{"formula": "TbFe4Al8", "sg": "I4/mmm", "case": "neutral Al-on-Fe antisite, 26-atom cell, from the pure elements", "xc": "MACE-MPA-0 (machine-learned potential)", "energy of formation [eV]": 0.54}
{"formula": "tetragonal PtCo₁₄Ir", "sg": "P4/mmm", "case": "neutral Co vacancy (V_Co) (site 1 of 5), relative to the pure elements, supercell of 32 atoms", "xc": "r2SCAN meta-GGA", "remark": "doubtful: it includes the strain energy of another functional's geometry", "energy of formation [eV]": 1.56}
{"formula": "rhombohedral Al₃Ag₄Co", "sg": "R3m", "case": "neutral Ag vacancy (V_Ag) (site 4 of 4), relative to the pure elements, supercell of 32 atoms", "xc": "SevenNet-l3i5 (machine-learned potential)", "energy of formation [eV]": 0.72}
{"formula": "Cs2BaSn2S4", "sg": "C2/m", "case": "neutral Cs vacancy, 27-atom cell, from the pure elements", "xc": "r²SCAN+SOC", "remark": "doubtful: it includes the strain energy of another functional's geometry", "energy of formation [eV]": 2.37}
{"formula": "In2Ga2Al3As7", "sg": "Cm", "case": "neutral Ga-on-Al antisite (site 3 of 3), 56-atom cell, from the pure elements", "xc": "PET-OMat-S (machine-learned potential)", "energy of formation [eV]": 0.31}
{"formula": "hexagonal NbC (niobium carbide)", "sg": "P6₃/mmc", "case": "neutral Nb vacancy (V_Nb) (site 1 of 2), niobium-rich, 48 atoms/cell", "xc": "HSE06 hybrid DFT", "remark": "doubtful: it includes the strain energy of another functional's geometry", "energy of formation [eV]": 5.31}
{"formula": "monoclinic SnPbSSe", "sg": "Cm", "case": "neutral S antisite on the Sn site (S_Sn) (site 1 of 2), relative to the pure elements, supercell of 36 atoms", "xc": "r²SCAN+rVV10+SOC", "remark": "doubtful: it includes the strain energy of another functional's geometry", "energy of formation [eV]": 1.47}
{"formula": "orthorhombic Hf₂SrN₃", "sg": "Immm", "case": "neutral N vacancy (V_N) (4-fold site), relative to the pure elements, supercell of 30 atoms", "xc": "r2SCAN meta-GGA", "remark": "doubtful", "energy of formation [eV]": 4.25}
{"formula": "rhombohedral Al₄Ga₃As₇", "sg": "R3", "case": "neutral As antisite on the Al site (As_Al) (site 2 of 2), relative to the pure elements, supercell of 28 atoms", "xc": "HSE06 hybrid DFT", "remark": "doubtful: it includes the strain energy of another functional's geometry", "energy of formation [eV]": 2.86}
{"formula": "triclinic Bi₂CsBr₇", "sg": "P1̄", "case": "neutral Br vacancy (V_Br) (site 4 of 7), relative to the pure elements, supercell of 40 atoms", "xc": "r²SCAN+rVV10", "remark": "doubtful: it includes the strain energy of another functional's geometry", "energy of formation [eV]": 2.79}
{"formula": "orthorhombic TaZr₃N₂", "sg": "Cmcm", "case": "neutral O interstitial (Oᵢ), relative to the pure elements, supercell of 24 atoms", "xc": "r2SCAN meta-GGA", "energy of formation [eV]": -4.52}
{"formula": "MgCd3O4", "sg": "Cmmm", "case": "neutral H interstitial, 32-atom cell, from the pure elements", "xc": "DFT-LDA", "remark": "doubtful: it includes the strain energy of another functional's geometry", "energy of formation [eV]": 0.25}